Calculated properties

YIn3Te4 (Pm-3m) was studied in PBEsol with the coupling to phonons, where its Sommerfeld coefficient γ equals 12.63 mJ/(mol K²). Within PBEsol with the coupling to phonons, TcIr7 (Fm-3m) is found to have a Sommerfeld coefficient γ of 24.75 mJ/(mol K²). Within PBEsol with the coupling to phonons, CaLaAl2Si2 (P-6m2) is found to have a Sommerfeld coefficient γ of 11.90 mJ/(mol K²). Nb7Ru (Im-3m) was studied in PBEsol with the coupling to phonons, where its Sommerfeld coefficient γ equals 25.95 mJ/(mol K²).